Calculated properties

Q: What does r2SCAN give for ZnTe(001) with a CaBi$_{2}$ overlayer?
A: The interface energy is -0.49 J/m².

Task: estimate the r2SCAN result for diamond(110) with a Lu$_{5}$Si$_{3}$ overlayer.
Answer: interface energy 3.37 J/m²

Q: What does r2SCAN give for diamond(001) with a Nb$_{3}$Rh overlayer?
A: The interface energy is 3.54 J/m².

Task: estimate the r2SCAN result for ZnS(001) with a PtPb$_{4}$ overlayer.
Answer: interface energy 0.82 J/m²

Q: What does r2SCAN give for 6H-SiC(000$\bar{1}$) with a TaPt$_{3}$ overlayer?
A: The interface energy is 1.25 J/m².

Q: What does r2SCAN give for GaN(000$\bar{1}$) with a NbPd$_{3}$ overlayer?
A: The interface energy is 1.55 J/m².

Task: estimate the r2SCAN result for AlGaN$_{2}$(000$\bar{1}$) with a VRh overlayer.
Answer: interface energy 0.22 J/m²

Task: estimate the r2SCAN result for TiAl on BP(001).
Answer: interface energy 0.88 J/m²

Q: What does r2SCAN give for diamond(001) with a PdCoO$_{2}$ overlayer?
A: The interface energy is 2.27 J/m².

Task: estimate the r2SCAN result for InAs(001) with a ScGa overlayer.
Answer: interface energy -1.30 J/m²

Task: estimate the r2SCAN result for MgY on 3C-SiC(001).
Answer: interface energy 1.11 J/m²

Q: What does r2SCAN give for Si(001) with a Zr$_{5}$Si$_{3}$ overlayer, with segregated Cl?
A: The interface energy is 0.67 J/m².

Q: What does r2SCAN give for AlGaN$_{2}$(0001) with a ZrZn$_{2}$ overlayer?
A: The interface energy is -0.71 J/m².

Q: What does r2SCAN give for TaRu on InAlAs2(001)?
A: The interface energy is 0.60 J/m².

Q: What does r2SCAN give for CdSe(000$\bar{1}$) with a Zr$_{3}$In overlayer?
A: The interface energy is -0.55 J/m².

Q: What does r2SCAN give for BeTe(110) with an Y overlayer?
A: The interface energy is -1.33 J/m².

Task: estimate the r2SCAN result for CuSe2 on Ge(110).
Answer: interface energy 0.28 J/m²

Task: estimate the r2SCAN result for Si(111) with a TiSi overlayer, with segregated S.
Answer: interface energy 1.01 J/m²

Task: estimate the r2SCAN result for Ti2AlN on AlGaN2(10-10).
Answer: interface energy -2.07 J/m²

Task: estimate the r2SCAN result for 3C-SiC(001) with a MgAg overlayer.
Answer: interface energy 1.96 J/m²

Q: What does r2SCAN give for Si(111) with a CaSi overlayer, with segregated S?
A: The interface energy is -0.23 J/m².

Q: What does r2SCAN give for Si(001) with a PdSi overlayer, with segregated Ga?
A: The interface energy is 0.94 J/m².

Q: What does r2SCAN give for β-Ga$_{2}$O$_{3}$(001) with a GdB$_{2}$ overlayer?
A: The interface energy is -2.80 J/m².

Task: estimate the r2SCAN result for AlSb(001) with a NbRh overlayer.
Answer: interface energy 0.29 J/m²

Task: estimate the r2SCAN result for GaAs(001) with a TaPd$_{3}$ overlayer.
Answer: interface energy 0.58 J/m²

Task: estimate the r2SCAN result for BAs(110) with an AuSb$_{2}$ overlayer.
Answer: interface energy 1.13 J/m²

Q: What does r2SCAN give for ScAu on GaN(10-10)?
A: The interface energy is -0.89 J/m².

Task: estimate the r2SCAN result for NbRh3 on AlN(0001).
Answer: interface energy 2.26 J/m²

Task: estimate the r2SCAN result for GaN(10$\bar{1}$0) with a LaRh$_{3}$ overlayer.
Answer: interface energy 0.73 J/m²

Task: estimate the r2SCAN result for O-terminated diamond(110) with a PdH overlayer.
Answer: interface energy 0.02 J/m²

Q: What does r2SCAN give for β-Ga$_{2}$O$_{3}$(001) with a Pd overlayer?
A: The interface energy is 1.77 J/m².

Task: estimate the r2SCAN result for AlGaN$_{2}$(000$\bar{1}$) with a RhGe overlayer.
Answer: interface energy 1.93 J/m²